Computed values

hydroxylated rutile SnO2(110) with 4.7 terminal and 4.7 bridging OH per nm², Cl atom (in Cl5Si2; bonded to Si; one of 5 alike) of the adsorbed product of the step O-H* + Si2Cl6 → O-Si(SiCl3)Cl2* + HCl (SiCl3 = trichlorosilyl), θ = 0.78 nm⁻² by HSE06 ΔSCF on r²SCAN+rVV10 geometries (remark: not checked against measurements; the product may have lower forms) => Cl 2p3/2 XPS chemical shift referenced to the Cl atom bonded to Si in the free Si2Cl6 molecule -1.19 eV